{"compound": "S₅SeSn₃", "space_group": "R3", "system": "-2.25% [112̄0] uniaxial strain", "method": "r2SCAN+D3(BJ)", "a [Å]": 6.378, "c-axis lattice parameter [Å]": 18.16, "theoretical density [g/cc]": 4.706, "average distance from each atom to its closest neighbor [Å]": 2.556, "d_min(Sn–first shell) [Å]": 2.540, "distance from tin to the furthest atom in its first coordination sphere [Å]": 2.685}